[r2SCAN] V0.75Mo0.25P4 in C2/c, random-alloy phase: average magnitude of the local Mo spin moment (atomic spheres) = 0.16 Bohr magnetons, average magnitude of the local V spin moment (atomic spheres) = 1.52 Bohr magnetons
[r2SCAN with HSE06 band edges] C1 Cl2 N2 Sr2 in C2/m, oxygen at the nitrogen position (O_{N}), in the growth that favours it most (remark: further charges may be stable): charge-state +1 formation energy (E_F at the VB maximum) = -1.13 eV, charge-state 0 formation energy (E_F at the VB maximum) = 2.56 eV, charge-state -1 formation energy (E_F at the VB maximum) = 6.25 eV
[HSE06] kieserite-type ZnSeO4·H2O, (010) facet, terminated by 2 O, with 2 H beneath, from the bulk band edges: ionization potential (IP) = 9.90 eV
[r2SCAN] V0.5Ti0.5N in Fm-3m, random-alloy phase: heat of formation = -1.60 eV/atom
[r2SCAN with HSE06 band edges] Bi2 O9 W2 in Pbcn, bismuth on the tungsten site (Bi_{W}): (-/0) thermodynamic transition level above the valence band edge = 0.70 eV, (-/0) thermodynamic transition level below the conduction band edge = 2.87 eV
[r2SCAN] Ca1 Cu4 P2 in P4_2/mnm, neutral phosphorus monovacancy (V_{P}), P-rich: E_form = 2.26 eV
[r2SCAN] chalcopyrite magnesium silicon arsenide, (101) facet, terminated by half a layer of As, with Mg beneath, from the bulk band edges: ionization potential (IP) = 4.83 eV
[r2SCAN] C in Fd-3m, Ge on C's site next to Ge on C's site: E_bind for Ge_{C}^{×} + Ge_{C}^{×} ⇌ (Ge_{C}–Ge_{C})^{×} (isolated defects minus complex) = -2.74 eV
[r2SCAN] dinickel boride in I4/mcm, (101) facet, Ni-terminated, with B beneath: outward displacement of the outermost Ni atoms relative to the slab centre = -0.08 angstrom
[r2SCAN] SrAg0.5Rh1.5Ge2 in I4/mmm, random alloy: avg. NN spacing (Ag–Ge) = 2.59 angstrom, avg. NN spacing (Rh–Ge) = 2.47 angstrom
[r2SCAN with HSE06 band edges] diopside-type CaMgGe2O6, magnesium monovacancy (V_{Mg}) (remark: further charges may be stable): emission linewidth at 300 K for electron capture by the -1 charge state = 0.70 eV
[r2SCAN] dibarium silicide in Pnma, (101) facet, BaSi-terminated, with Ba beneath: E_surf = 0.62 J/m^2